DFT results

an N dangling bond (backed by two Al and one Ga) with added F near the interface of Si3N4 on the polar faces of Al0.25Ga0.75N, 1.0 Å into the Al0.25Ga0.75N from interface 2, the N face, (000-1), of Al0.25Ga0.75N against Si3N4 | DFT-r2SCAN (remark: one site in one model; the site was built around H, so may be tight; a lower structure may be missing; a nearby site is lower; a lower state of another sort isn't counted; not checked against measurements) | F binding energy (positive if bound) relative to interstitial F 6.0 Å into Al0.25Ga0.75N, Fermi level at the Al0.25Ga0.75N VBM 2.64 eV